{"compound": "hydroxylated (101) face of α-cristobalite SiO₂ with 4.9 OH nm⁻² present as single silanols", "system": "band of the C-C stretch of CH2 bonded to two C (mixed with the bend of CH bonded to two C and Ir; the 4th highest in wavenumber of 4 such; one mode per cell) at the reacting site after the step O-H* + Ir(EtCp)(cod) → O-Ir(cod)* + EtCpH (cod = 1,5-cyclooctadiene), 1.6 nm² cell", "method": "r2SCAN+rVV10", "remark": "the product may have lower forms", "mean length of the stretching bonds [Å]": 1.522, "Cartesian force constant between the bond's two atoms (along the bond) [eV/Å²]": 17.8, "share of the named motion in the band [%]": 38}